First-principles data

H3Np in P-3m1, under biaxial strain of +2.4% in the (0001) plane by PBEsol (remark: doubtful: the result may have an error that comes from the set-up or the analysis) => largest spin moment on one atom 2.808 μB
C2SiSnTi4 in P-6m2, uniaxially strained by +1% along [11-20] by PBEsol => volume 13.6 Å³ per atom
MoSTe in P-6m2 by r2SCAN+rVV10 => computed band gap 0.00 eV
Cu2InAlSe4 in Aem2 by PBEsol => volume 22.8 Å³ per atom
HOScSe in P2_1/m, in the LuHOSe lattice by SevenNet-0 (machine-learned potential) => shear modulus (Hill average) 19.73 GPa, Young's modulus (Hill average) 52.62 GPa, Poisson's ratio (Hill average) 0.334, longitudinal speed of sound in a polycrystal 4.636 km/s, transverse speed of sound in a polycrystal 2.315 km/s, elastic Debye temperature 307.5 K
NaCuGa2Te4 in I-42m by PET-OMat-S (machine-learned potential) => energy of formation -0.37 eV per atom
Co2Ga3RuSc3 in P-62m by SevenNet-l3i5 (machine-learned potential) => lowest optical phonon at the zone centre (negative if imaginary) 78.82 cm⁻¹
HgAsSb in P3m1, +1% biaxial strain in the (0001) plane by mBEEF => volume 26.1 Å³ per atom
Sr2Ag2CuO2Se2 in I4/mmm by r2SCAN => energy of formation -1.46 eV per atom
Cr2HfN5Ti2 in R3m, (0001) plane strained biaxially by +2.4%, remaining dimensions unchanged by r2SCAN => density of states within about 0.2 eV of the Fermi level 0.278 states/eV per atom, spin polarisation near the Fermi level -6.59 %, largest spin moment on one atom 2.591 μB, energy relative to the unstrained cell 22.04 meV/atom, mean in-plane stress, positive in tension 14.27 GPa
Au5Nb in Cmmm by MS0 => density of states within about 0.2 eV of the Fermi level 0.761 states/eV per atom
Hf3Ga2 in P4/mbm by mBEEF => density of states within about 0.2 eV of the Fermi level 1.008 states/eV per atom
Fe2Si in P4/mmm, AFM stacking of FM (110) layers by PBEsol => net moment 0.00 μB per atom
AlPbZnZr in Pmmm by PBEsol => computed band gap 0.00 eV
Pb3S7Zn4 in Cm by r2SCAN => mean electron mass 0.71 electron masses
NbSe4Sn, nanosheet, in-plane strain: +1%, biaxial by WC => computed band gap 0.00 eV
HgPb3Se2Te2 in Cmmm, under biaxial strain of +2.4% in the (010) plane by TPSS => volume 32.1 Å³ per atom
CoSiZr in Pnma, under biaxial strain of +1.2% in the (010) plane by SevenNet-0 (machine-learned potential) => volume 15.0 Å³ per atom
Br5ClCrCs2 in I4mm, under biaxial strain of -2.4% in the (001) plane by r2SCAN+SOC => density of states within about 0.2 eV of the Fermi level 0.556 states/eV per atom, largest spin moment on one atom 2.863 μB, largest orbital moment on one atom, in size 0.023 μB
Au2GaPdZr8 in P422 by rMS-RPBEl (remark: doubtful: it includes the strain energy of another functional's geometry) => energy of formation -0.48 eV per atom
AlMg2 in Cmcm by PBEsol => volume 20.1 Å³ per atom
Ca2MoO5 in C2 by LDA => computed smallest direct gap 3.034 eV
Au3Mo2Ni3 in Pmmn by r2SCAN => energy of formation 0.24 eV per atom
Co2GaNi in P4/mmm, in the Pt2NiGa lattice by SCAN => net moment 0.85 μB per atom